DFT (r2SCAN) gives rhombohedral Mn3Ir4 (R3, No. 146) a net magnetic moment μ of 0.00 μB/atom.